Simulation summary

formula & symmetry & method & result \\
\hline
monoclinic NaW$_2$N$_2$F$_7$ & #8 & HSE06 & calculated least direct gap 3.89 eV \\
CrSeI & Pmmn & HSE06 & calculated least direct gap 1.06 eV \\
tetragonal CaMgGe & #129 & HSE06 & calculated least direct gap 0.55 eV \\
I6NaRb2Y & Fm-3m & HSE06 & calculated least direct gap 4.13 eV \\
monoclinic K$_2$Ta$_2$WO$_9$ & #8 & HSE06 & calculated least direct gap 3.50 eV; calculated band gap with spin-orbit coupling 3.16 eV \\
orthorhombic HgICl & #59 & HSE06 & calculated least direct gap 1.95 eV \\
cubic RuTeSe & #198 & HSE06 & calculated least direct gap 1.37 eV \\
orthorhombic CsBOF$_2$ & #36 & HSE06 & calculated least direct gap 7.09 eV \\